Calculated properties

1. BeAlNi2 (Fm-3m): MS2 energy of formation -0.49 eV per atom
2. zinc blende BeO: PBEsol energy of formation -2.83 eV per atom [experiment: BeO (P63mc): formation enthalpy -610.9 kJ/mol (298 K)]